Simulation summary

We ran RPA@r2SCAN on LaTaNbIr2 in F222 and found that its ΔE_mix vs. I4/mmm LaTa₂Ir₂ and I4/mmm LaNb₂Ir₂ is 3.132 meV per atom.